Relaxed structures from a DFT study of Hf on Ga's site near the interface of amorphous HfO2 on amorphous InGa3Zn2O8

They can include metastable forms and reference structures, such as a clean host or a free molecule. Learned potentials proposed many of the starting structures, and made any amorphous part.

A periodic cell (Ga29Hf41In10O160Zn20, charge +1), relaxed in HSE06:
260
Lattice="11 0 0 0 11 0 0 0 25.96" pbc="T T T"
O 6.346 8.344 0.006
Ga 0.883 4.833 0.175
O 0.658 1.296 0.362
Ga 1.847 9.312 0.55
O 4.565 5.709 0.688
O 4.326 10.949 0.659
O 0.594 7.991 0.809
O 3.496 8.418 0.875
Zn 4.803 1.854 0.982
O 10.295 5.811 0.952
In 9.789 2.383 1.081
O 7.728 9.934 1.326
Zn 7.31 0.815 1.7
O 1.862 5.453 1.661
O 7.231 5.815 1.708
Zn 7.119 7.923 1.787
In 9.807 9.788 1.849
O 1.063 10.309 1.943
Ga 1.43 1.223 2.121
O 6.265 2.569 2.132
Zn 5.771 4.529 2.091
Ga 4.531 9.717 2.073
O 3.181 1.967 2.164
Ga 0.558 6.728 2.267
O 9.074 7.762 2.333
O 0.632 2.951 2.393
In 3.503 6.715 2.385
O 9.383 0.827 2.487
O 8.968 3.68 2.526
Ga 8.957 5.563 2.514
Zn 2.652 3.785 2.671
O 5.236 8.017 2.839
O 5.792 10.997 2.979
O 1.782 7.793 3.133
O 4.262 4.883 3.329
O 10.656 5.733 3.542
O 3.371 10.081 3.461
Zn 7.646 2.799 3.581
Zn 4.049 0.923 3.667
Ga 1.55 9.58 3.754
Ga 0.215 4.008 3.876
O 10.337 9.589 3.994
O 1.219 0.668 4.091
O 8.268 6.003 4.28
In 10.136 0.743 4.513
In 9.072 7.921 4.487
Ga 6.773 10.586 4.451
O 1.956 4.187 4.551
Ga 5.426 7.826 4.683
O 7.101 8.819 4.661
O 8.066 0.88 4.942
O 10.313 2.909 5.04
O 6.693 3.509 5.031
O 3.48 6.837 4.953
Ga 3.513 4.995 5.117
O 3.73 1.82 5.269
Ga 7.275 5.14 5.505
O 5.934 6.364 5.626
O 1.638 9.185 5.621
O 5.907 0.164 5.973
In 1.944 1.18 6.033
Zn 5.177 2.756 6.023
Ga 2.79 7.937 6.233
O 4.612 8.634 6.352
O 9.727 7.875 6.462
O 10.846 0.274 6.57
O 4.199 4.357 6.72
Zn 0.032 9.28 6.698
Ga 7.478 1.017 6.753
Ga 10.55 3.36 6.802
Ga 4.765 10.323 7.106
O 1.145 2.602 7.323
O 10.556 5.114 7.291
O 7.939 5.176 7.255
Zn 5.743 7.171 7.316
O 3.051 10.922 7.417
O 6.377 2.282 7.528
O 9.179 2.278 7.554
Ga 9.145 6.569 7.607
O 8.33 10.692 7.783
O 2.166 7.396 7.883
Ga 9.935 0.587 8.2
Zn 0.869 5.954 8.321
O 7.373 7.617 8.274
In 7.819 3.536 8.619
Ga 4.497 4.476 8.563
O 5.791 10.395 8.622
O 4.594 6.416 8.665
O 0.432 9.802 8.706
Ga 7.434 9.391 8.878
Ga 2.233 10.303 8.952
Zn 1.852 2.648 9.053
Zn 5.517 1.454 9.155
O 3.854 2.851 9.198
O 10.156 6.903 9.22
O 6.147 4.547 9.553
O 2.12 5.331 9.704
O 3.498 9.181 9.71
Hf 2.998 7.172 9.859
O 2.069 0.771 10.013
O 9.857 0.884 10.022
O 7.216 2.003 10.002
In 6.309 6.597 10.119
Ga 10.703 8.773 10.096
O 8.896 9.251 10.169
O 8.838 4.168 10.441
O 6.357 8.773 10.529
O 0.801 2.988 10.664
Ga 9.508 5.886 10.677
O 1.253 7.866 10.714
Ga 4.881 9.895 10.801
O 4.966 0.712 10.877
Ga 8.28 0.911 11.014
Zn 0.503 0.677 11.118
O 8.047 6.801 11.212
In 3.417 1.922 11.305
O 4.46 6.6 11.253
Zn 7.024 3.489 11.39
Ga 1.577 4.51 11.368
O 10.934 5.41 11.706
Ga 7.897 8.726 11.708
O 3.302 3.924 11.794
O 0.08 9.707 11.89
In 10.026 3.221 12.099
O 7.665 10.644 12.192
Ga 4.426 5.196 12.425
O 8.135 2.146 12.47
O 4.433 9.453 12.521
Ga 1.034 8.168 12.623
O 6.014 4.317 12.724
O 10.751 1.343 12.768
O 2.57 1.001 12.941
O 2.073 6.539 12.961
O 1.074 3.757 13.271
O 7.569 8.233 13.424
Zn 10.246 10.51 13.43
O 10.49 7.484 13.459
O 9.502 4.434 13.741
Zn 5.82 8.879 13.67
Zn 3.279 10.355 13.726
Hf 0.228 5.613 13.873
Hf 7.289 0.854 14.025
Hf 1.264 1.952 14.152
O 1.994 8.8 14.199
O 4.302 5.423 14.287
O 5.543 2.016 14.379
Zn 8.848 7.413 14.624
O 8.827 10.699 14.713
Hf 5.707 4.039 14.829
Hf 3.134 7.066 14.764
O 0.489 0.062 15.123
O 4.854 8.091 15.116
O 6.063 10.584 15.164
O 8.142 2.137 15.362
O 10.692 2.473 15.377
O 1.67 5.73 15.373
O 2.613 2.441 15.58
O 7.228 4.993 15.605
O 3.251 10.751 15.64
Hf 9.221 3.984 15.745
O 10.107 5.916 15.653
Hf 9.729 0.888 16.093
Hf 4.557 1.248 16.073
Hf 1.487 9.623 16.245
O 7.875 7.776 16.306
O 4.995 3.377 16.572
Hf 6.132 8.945 16.595
O 2.607 7.761 16.664
O 10.954 8.148 16.696
O 0.116 4.098 17.092
Hf 0.72 6.264 17.082
Hf 1.93 3.126 17.339
O 10.256 10.444 17.48
O 5.902 1.124 17.572
O 8.617 4.442 17.61
Hf 7.082 5.862 17.598
O 5.457 7.233 17.565
Hf 9.204 8.577 17.783
O 7.582 9.841 17.846
O 9.439 1.877 17.882
O 3.477 1.895 17.991
O 2.184 10.102 17.986
O 2.287 4.978 18.066
O 5.009 9.669 18.144
O 0.987 1.794 18.537
Hf 3.667 8.095 18.49
Hf 5.339 2.861 18.68
O 8.317 6.959 18.739
O 6.1 4.71 18.812
Hf 10.082 3.682 18.872
O 10.792 5.81 18.91
O 1.664 7.577 19.061
Hf 10.124 0.483 19.238
Hf 6.444 10.982 19.275
Hf 2.71 0.51 19.378
O 10.179 8.531 19.562
O 6.954 2.106 19.747
O 3.842 6.499 19.772
O 4.672 0.943 20.032
Hf 1.77 5.694 19.963
O 8.425 10.828 20.142
O 8.841 4.554 20.195
O 3.249 9.463 20.164
O 0.799 10.878 20.249
O 0.76 3.922 20.279
O 4.414 3.5 20.415
O 9.87 2.136 20.459
Hf 9.496 6.507 20.453
Hf 0.988 8.841 20.583
O 6.205 9.783 20.99
O 2.42 1.727 21.112
Hf 7.664 3.246 21.261
Hf 4.669 5.357 21.29
O 0.42 6.833 21.302
O 8.116 7.707 21.331
Hf 0.581 2.318 21.526
O 6.645 4.935 21.8
O 2.624 5.56 21.797
Hf 8.171 9.645 21.83
Hf 4.409 9.075 21.884
Hf 4.282 2.026 21.97
O 10.334 9.489 21.976
O 5.326 7.203 22.057
O 2.316 8.441 22.196
O 9.137 5.666 22.427
O 6.282 2.156 22.495
O 4.243 10.99 22.529
O 8.719 2.824 22.939
O 4.262 3.975 22.909
Hf 7.274 6.667 22.913
O 0.482 3.479 23.125
Hf 1.641 6.781 23.117
O 0.48 0.935 23.219
O 7.29 8.679 23.511
O 8.722 10.757 23.526
Hf 10.717 10.161 23.788
Hf 9.66 4.391 23.89
O 3.194 1.719 24.046
O 0.335 8.198 23.996
O 4.333 8.942 24.015
Hf 7.146 2.179 24.404
O 5.842 5.933 24.427
O 3.144 6.354 24.402
O 0.329 5.785 24.523
Hf 3.948 10.874 24.564
O 6.111 0.295 24.687
Hf 1.293 2.182 24.657
O 8.54 6.491 24.694
Hf 4.167 4.459 24.814
O 1.953 10.263 24.959
O 8.047 3.898 25.067
Hf 7.535 9.94 25.16
Hf 4.691 7.445 25.312
O 5.449 2.979 25.4
Hf 10.204 7.346 25.419
O 10.697 3.477 25.527
O 2.35 3.818 25.469
O 9.64 9.396 25.546
Zn 7.229 5.469 25.797
O 8.248 1.26 25.892

A periodic cell (Ga29Hf41In10O160Zn20, net moment 1 μB), relaxed in HSE06:
260
Lattice="11 0 0 0 11 0 0 0 25.96" pbc="T T T"
Ga 0.878 4.831 0.179
O 0.661 1.296 0.351
Ga 1.85 9.306 0.543
O 4.323 10.953 0.646
O 4.558 5.72 0.665
O 0.63 7.953 0.774
O 10.29 5.802 0.947
O 3.504 8.424 0.863
Zn 4.808 1.855 0.99
In 9.785 2.387 1.081
O 7.721 9.939 1.316
Zn 7.314 0.819 1.705
O 1.864 5.448 1.658
O 7.225 5.814 1.709
Zn 7.119 7.926 1.79
In 9.801 9.797 1.852
O 1.052 10.3 1.923
Ga 1.426 1.222 2.119
O 6.277 2.556 2.133
Ga 4.532 9.72 2.068
O 3.178 1.968 2.153
Zn 5.811 4.508 2.159
Ga 0.559 6.725 2.263
O 9.084 7.766 2.309
O 0.625 2.955 2.38
In 3.507 6.714 2.384
O 9.378 0.831 2.481
O 8.953 3.676 2.521
Ga 8.955 5.555 2.514
Zn 2.658 3.783 2.668
O 5.239 8.018 2.827
O 5.782 10.993 2.973
O 1.78 7.796 3.119
O 4.266 4.885 3.321
O 3.359 10.083 3.443
O 10.655 5.731 3.535
Zn 7.679 2.749 3.615
Zn 4.043 0.92 3.666
Ga 1.54 9.581 3.748
Ga 0.22 4.007 3.875
O 10.347 9.589 3.985
O 1.22 0.673 4.071
O 8.263 6.012 4.266
Ga 6.77 10.594 4.448
In 10.139 0.742 4.519
O 1.961 4.189 4.538
In 9.078 7.924 4.483
O 7.109 8.825 4.642
Ga 5.432 7.837 4.678
O 8.057 0.912 4.923
O 3.474 6.838 4.943
O 10.303 2.918 5.035
O 6.665 3.533 4.992
Ga 3.517 4.997 5.118
O 3.732 1.822 5.263
Ga 7.272 5.146 5.496
O 5.931 6.372 5.621
O 1.64 9.189 5.614
O 5.919 0.162 5.98
In 1.947 1.179 6.033
Zn 5.179 2.761 6.019
Ga 2.794 7.942 6.229
O 4.616 8.638 6.347
O 9.731 7.877 6.459
O 10.852 0.279 6.566
O 4.195 4.358 6.722
Zn 0.035 9.283 6.698
Ga 7.489 1.027 6.755
Ga 10.547 3.363 6.802
Ga 4.771 10.326 7.112
O 7.932 5.179 7.246
O 1.152 2.621 7.314
O 10.552 5.121 7.29
Zn 5.747 7.177 7.315
O 3.056 10.926 7.423
O 6.377 2.291 7.525
O 9.18 2.276 7.556
Ga 9.146 6.57 7.605
O 8.335 10.693 7.783
O 2.17 7.403 7.884
Ga 9.943 0.583 8.209
Zn 0.878 5.954 8.308
O 7.377 7.618 8.281
In 7.82 3.542 8.616
Ga 4.496 4.472 8.566
O 5.79 10.395 8.638
O 4.598 6.416 8.666
O 0.427 9.807 8.711
Ga 7.44 9.395 8.882
Ga 2.234 10.304 8.953
Zn 1.843 2.632 9.05
Zn 5.513 1.454 9.154
O 3.85 2.845 9.208
O 10.165 6.908 9.226
O 6.145 4.544 9.569
O 2.122 5.337 9.705
O 3.5 9.185 9.721
Hf 3.006 7.177 9.853
O 2.066 0.767 10.025
O 9.851 0.893 10.036
O 7.212 2.004 10.003
In 6.317 6.599 10.118
Ga 10.704 8.753 10.087
O 8.901 9.255 10.179
O 8.841 4.168 10.452
O 6.363 8.772 10.545
O 0.796 2.987 10.67
Ga 9.513 5.886 10.678
O 1.264 7.868 10.726
Ga 4.888 9.899 10.801
O 4.977 0.716 10.895
Ga 8.267 0.908 11.017
Zn 0.494 0.657 11.123
O 8.055 6.8 11.227
In 3.418 1.923 11.302
O 4.46 6.606 11.26
Zn 7.016 3.492 11.381
Ga 1.578 4.511 11.356
O 10.943 5.415 11.713
Ga 7.906 8.72 11.714
O 3.296 3.926 11.807
O 0.081 9.707 11.905
In 10.022 3.214 12.089
O 7.674 10.641 12.211
Ga 4.428 5.197 12.421
O 8.123 2.145 12.478
O 4.433 9.451 12.524
Ga 1.036 8.173 12.627
O 6.013 4.315 12.732
O 10.751 1.341 12.779
O 2.578 1.005 12.951
O 2.073 6.547 12.981
O 1.077 3.755 13.283
O 7.572 8.231 13.434
Zn 10.231 10.508 13.431
O 10.497 7.485 13.474
O 9.508 4.428 13.744
Zn 5.817 8.856 13.657
Zn 3.283 10.357 13.726
Hf 0.234 5.609 13.873
Hf 7.289 0.853 14.025
Hf 1.264 1.954 14.148
O 1.999 8.803 14.211
O 4.305 5.424 14.291
O 5.544 2.015 14.382
Zn 8.853 7.411 14.626
O 8.823 10.697 14.726
Hf 5.707 4.039 14.826
Hf 3.134 7.062 14.768
O 0.486 0.06 15.134
O 4.856 8.091 15.119
O 6.058 10.591 15.178
O 8.145 2.138 15.365
O 10.697 2.471 15.389
O 1.673 5.723 15.382
O 2.614 2.437 15.584
O 7.227 4.994 15.603
O 3.254 10.75 15.645
Hf 9.224 3.982 15.741
O 10.109 5.916 15.656
Hf 9.729 0.888 16.097
Hf 4.561 1.246 16.072
Hf 1.493 9.624 16.24
O 7.873 7.777 16.308
O 4.996 3.374 16.573
Hf 6.13 8.949 16.594
O 2.608 7.758 16.67
O 10.954 8.151 16.699
O 0.115 4.1 17.097
Hf 0.719 6.266 17.082
Hf 1.926 3.123 17.336
O 10.245 10.444 17.488
O 5.901 1.125 17.578
O 8.616 4.442 17.607
Hf 7.082 5.863 17.593
O 5.456 7.234 17.567
Hf 9.202 8.577 17.784
O 9.435 1.877 17.888
O 7.578 9.839 17.852
O 3.475 1.899 17.996
O 2.184 10.101 17.987
O 2.287 4.975 18.067
O 5.007 9.669 18.146
O 0.983 1.789 18.533
Hf 3.666 8.094 18.492
Hf 5.337 2.862 18.681
O 8.316 6.957 18.737
O 6.1 4.71 18.806
Hf 10.078 3.681 18.871
O 10.789 5.811 18.909
O 1.662 7.577 19.061
Hf 10.124 0.483 19.242
Hf 6.442 10.983 19.279
Hf 2.709 0.51 19.377
O 10.177 8.53 19.562
O 6.952 2.107 19.748
O 3.84 6.498 19.775
O 4.67 0.943 20.033
Hf 1.767 5.693 19.962
O 8.423 10.83 20.144
O 8.836 4.553 20.191
O 3.247 9.461 20.165
O 0.8 10.877 20.249
O 0.755 3.921 20.274
O 4.414 3.503 20.417
O 9.867 2.137 20.463
Hf 9.494 6.506 20.452
Hf 0.987 8.839 20.585
O 6.205 9.784 20.994
O 2.417 1.733 21.107
Hf 7.66 3.247 21.262
Hf 4.663 5.358 21.301
O 0.417 6.832 21.299
O 8.115 7.706 21.326
Hf 0.578 2.321 21.529
O 6.642 4.935 21.798
O 2.615 5.555 21.796
Hf 8.176 9.642 21.831
Hf 4.407 9.076 21.885
Hf 4.276 2.029 21.975
O 10.338 9.491 21.971
O 5.327 7.205 22.054
O 2.312 8.438 22.195
O 9.136 5.664 22.419
O 6.278 2.156 22.49
O 4.236 10.991 22.522
O 8.711 2.831 22.941
O 4.26 3.978 22.913
Hf 7.277 6.665 22.914
O 0.474 3.484 23.12
Hf 1.635 6.776 23.119
O 0.477 0.936 23.213
O 7.305 8.673 23.511
O 8.729 10.754 23.521
Hf 10.724 10.157 23.79
Hf 9.649 4.4 23.901
O 3.188 1.717 24.034
O 0.318 8.189 23.983
O 4.336 8.945 24.009
Hf 7.14 2.176 24.404
O 5.847 5.932 24.417
O 3.148 6.361 24.385
O 0.325 5.782 24.521
Hf 3.942 10.873 24.561
O 6.107 0.29 24.67
Hf 1.288 2.187 24.653
O 8.545 6.461 24.687
Hf 4.167 4.465 24.825
O 1.944 10.252 24.942
O 8.042 3.89 25.079
Hf 7.538 9.948 25.161
Hf 4.696 7.446 25.313
O 5.444 2.974 25.391
Hf 10.198 7.345 25.425
O 10.693 3.474 25.521
O 2.345 3.822 25.459
O 9.645 9.393 25.543
Zn 7.215 5.461 25.803
O 8.247 1.245 25.873
O 6.358 8.337 25.953

A periodic cell (Ga30Hf40In10O160Zn20), relaxed in r2SCAN:
260
Lattice="11 0 0 0 11 0 0 0 25.96" pbc="T T T"
O 6.347 8.335 0.005
Ga 0.877 4.829 0.203
O 0.659 1.31 0.367
Ga 1.844 9.312 0.547
O 4.552 5.707 0.704
O 4.317 10.966 0.66
O 0.621 7.96 0.781
O 3.496 8.427 0.894
Zn 4.791 1.868 0.993
O 10.279 5.796 0.965
In 9.762 2.408 1.095
O 7.693 9.945 1.339
Zn 7.29 0.836 1.724
O 1.857 5.468 1.688
O 7.211 5.837 1.709
Zn 7.112 7.939 1.804
In 9.793 9.81 1.847
O 1.042 10.316 1.921
Ga 1.42 1.253 2.129
O 6.24 2.587 2.144
Zn 5.758 4.545 2.11
Ga 4.532 9.741 2.085
O 3.176 1.995 2.179
Ga 0.531 6.738 2.277
O 9.084 7.77 2.313
O 0.606 2.992 2.39
In 3.488 6.743 2.442
O 9.358 0.841 2.486
Ga 8.927 5.557 2.527
O 8.906 3.677 2.552
Zn 2.662 3.81 2.7
O 5.25 8.043 2.851
O 5.783 0.023 3
O 1.731 7.821 3.156
O 4.268 4.901 3.365
O 3.349 10.122 3.445
Zn 7.596 2.792 3.639
O 10.619 5.754 3.565
Zn 4.055 0.957 3.699
Ga 1.518 9.619 3.739
Ga 0.211 4.031 3.905
O 10.339 9.609 3.99
O 1.194 0.705 4.057
O 8.206 6.026 4.269
In 10.115 0.773 4.525
In 9.103 7.915 4.489
Ga 6.771 10.607 4.476
O 1.948 4.245 4.554
Ga 5.457 7.848 4.705
O 7.133 8.838 4.665
O 8.04 0.948 4.931
O 3.473 6.894 4.918
O 10.276 2.945 5.055
O 6.612 3.527 5.066
Ga 3.502 5.047 5.164
O 3.699 1.833 5.306
Ga 7.247 5.149 5.522
O 1.684 9.321 5.612
O 5.902 6.371 5.667
O 5.916 0.182 5.999
In 1.933 1.068 6.053
Zn 5.085 2.82 6.128
Ga 2.809 8.013 6.219
O 4.641 8.67 6.338
O 9.795 7.849 6.451
O 10.831 0.253 6.556
Zn 0.082 9.251 6.728
Ga 7.483 1.067 6.775
Ga 10.532 3.366 6.832
O 4.092 4.422 6.805
O 7.978 5.168 7.243
Ga 4.795 10.335 7.154
O 1.117 2.547 7.303
O 10.606 5.115 7.341
Zn 5.742 7.196 7.363
O 3.077 10.913 7.483
O 6.333 2.294 7.551
O 9.136 2.278 7.555
Ga 9.168 6.577 7.626
O 2.104 7.535 7.834
O 8.338 10.701 7.769
Ga 9.946 0.58 8.206
Zn 0.997 6.004 8.247
O 7.436 7.624 8.234
In 7.738 3.573 8.633
Ga 4.238 4.609 8.711
O 4.575 6.552 8.717
O 0.42 9.803 8.7
O 5.821 10.396 8.665
Ga 7.476 9.386 8.877
Zn 1.832 2.49 9.016
Ga 2.253 10.182 8.985
Zn 5.468 1.502 9.184
O 3.802 2.829 9.217
O 10.217 6.895 9.228
O 6.043 4.563 9.581
O 2.381 5.399 9.57
O 3.557 9.1 9.706
Ga 3.072 7.25 9.803
O 2.04 0.683 10.028
O 9.877 0.933 10.026
O 7.192 2.017 10.022
Ga 10.766 8.668 10.056
O 8.962 9.248 10.143
In 6.247 6.609 10.174
O 8.85 4.155 10.435
O 6.418 8.779 10.539
O 0.891 3.04 10.621
Ga 9.531 5.865 10.671
O 1.388 7.847 10.681
Ga 4.906 9.877 10.768
O 4.929 0.708 10.876
Ga 8.287 0.929 11.01
Zn 0.491 0.502 11.124
Ga 1.668 4.619 11.188
O 8.072 6.791 11.191
In 3.361 1.932 11.302
O 4.437 6.704 11.314
Zn 7.028 3.502 11.415
O 0.015 5.406 11.651
Ga 7.976 8.718 11.684
O 3.296 3.958 11.802
O 0.077 9.63 11.884
In 10.111 3.183 12.046
O 7.731 10.632 12.192
Ga 4.402 5.258 12.414
O 8.144 2.153 12.48
O 4.522 9.478 12.527
Ga 1.117 8.111 12.567
O 10.761 1.271 12.739
O 6.013 4.371 12.713
O 2.586 0.959 12.955
O 2.107 6.473 12.984
O 1.054 3.683 13.294
O 10.549 7.442 13.432
O 7.643 8.208 13.415
Zn 10.212 10.439 13.418
Zn 5.839 8.633 13.539
O 9.518 4.419 13.697
Zn 3.351 10.331 13.725
Hf 0.279 5.559 13.847
Hf 7.277 0.837 14.004
Hf 1.263 1.9 14.148
O 2.039 8.775 14.173
O 5.531 2.013 14.331
O 4.311 5.409 14.31
Zn 8.918 7.373 14.617
O 8.805 10.666 14.717
Hf 5.716 4.029 14.797
Hf 3.146 7.039 14.769
O 0.464 0.016 15.119
O 4.881 8.087 15.083
O 6.045 10.654 15.245
O 8.117 2.126 15.351
O 10.671 2.434 15.375
O 1.689 5.691 15.385
O 2.614 2.416 15.573
O 7.239 4.998 15.569
O 10.117 5.903 15.629
O 3.256 10.734 15.638
Hf 9.219 3.97 15.699
Hf 9.702 0.863 16.092
Hf 4.595 1.223 16.051
Hf 1.508 9.614 16.218
O 7.883 7.777 16.276
O 5.016 3.362 16.559
Hf 6.143 8.961 16.559
O 2.622 7.749 16.662
O 10.959 8.139 16.676
O 0.114 4.084 17.075
Hf 0.717 6.254 17.066
Hf 1.933 3.113 17.322
O 5.454 7.235 17.543
O 10.25 10.433 17.491
O 5.918 1.135 17.589
O 8.612 4.428 17.58
Hf 7.078 5.859 17.566
Hf 9.206 8.57 17.763
O 7.587 9.839 17.842
O 9.414 1.86 17.888
O 3.478 1.89 17.995
O 2.176 10.101 17.978
O 2.294 4.962 18.067
O 5.011 9.676 18.127
O 0.973 1.795 18.536
Hf 3.679 8.094 18.479
Hf 5.337 2.869 18.668
O 8.309 6.95 18.72
Hf 10.07 3.669 18.847
O 6.093 4.725 18.804
O 10.784 5.806 18.891
O 1.665 7.575 19.056
Hf 10.114 0.472 19.243
Hf 6.44 10.982 19.271
Hf 2.707 0.507 19.371
O 10.173 8.524 19.554
O 6.952 2.113 19.75
O 3.852 6.5 19.765
O 4.668 0.934 20.041
Hf 1.769 5.688 19.953
O 8.827 4.552 20.172
O 3.249 9.458 20.162
O 8.412 10.829 20.15
O 0.743 3.928 20.28
O 0.795 10.872 20.25
O 4.399 3.499 20.407
Hf 9.49 6.5 20.439
O 9.846 2.136 20.468
Hf 0.987 8.834 20.575
O 6.191 9.771 20.992
O 2.409 1.729 21.111
Hf 7.683 3.232 21.26
Hf 4.671 5.351 21.281
O 0.408 6.826 21.297
O 8.107 7.699 21.323
Hf 0.568 2.327 21.526
O 6.646 4.92 21.8
O 2.621 5.559 21.792
Hf 8.159 9.639 21.833
Hf 4.399 9.066 21.887
Hf 4.275 2.023 21.967
O 10.319 9.491 21.969
O 5.325 7.197 22.061
O 2.304 8.438 22.204
O 9.138 5.653 22.416
O 6.278 2.145 22.49
O 4.228 10.984 22.526
O 4.259 3.975 22.911
Hf 7.271 6.656 22.913
O 8.722 2.817 22.957
O 0.48 3.493 23.124
Hf 1.627 6.769 23.119
O 0.467 0.936 23.217
O 7.293 8.667 23.52
O 8.708 10.765 23.526
Hf 10.703 10.161 23.784
Hf 9.647 4.4 23.906
O 3.188 1.722 24.043
O 0.303 8.189 23.983
O 4.329 8.936 24.025
Hf 7.142 2.168 24.403
O 5.836 5.926 24.433
O 3.135 6.355 24.401
O 0.323 5.782 24.536
Hf 3.937 10.873 24.565
O 6.094 0.286 24.674
Hf 1.285 2.185 24.656
O 8.537 6.457 24.692
Hf 4.163 4.454 24.822
O 1.938 10.257 24.946
O 8.037 3.885 25.095
Hf 7.52 9.944 25.172
Hf 4.681 7.439 25.332
O 5.443 2.969 25.397
Hf 10.19 7.346 25.429
O 10.687 3.478 25.528
O 2.344 3.82 25.481
O 9.628 9.399 25.555
Zn 7.207 5.459 25.81
O 8.23 1.238 25.894
